First-principles data

[DFT-PBE] Ni1 Sn2 Zn1 (space group P-3m1, No. 164), -2% biaxial strain in the (0001) plane: out-of-plane strain normal to (0001) = 1.369 %
[PBE+D3(BJ)] indium monotelluride (space group P-6m2, No. 187), -1.5% biaxial strain in the (0001) plane: out-of-plane strain normal to (0001) = 1.125 %
[DFT-PBE] Ge15Si (space group P3m1), -1.2% biaxial strain in the (0001) plane: out-of-plane strain normal to (0001) = 0.431 %
[DFT-PBEsol] C1 Ge1 Si2 (space group P3m1, No. 156), -0.5% biaxial strain in the (0001) plane: out-of-plane strain normal to (0001) = 0.352 %